Calculated properties

[PBEsol] CsSbO2 in C2/c: mean atomic volume = 23.4 Å³ per atom
[vdW-DF-cx] ZnMgCsBO3Br2 in R3: mean atomic volume = 25.2 Å³ per atom
[optB86b-vdW] InCu6Cd in P-6m2: mean atomic volume = 13.9 Å³ per atom
[r2SCAN] AgPdC2 in P6_3/mmc: mean atomic volume = 12.7 Å³ per atom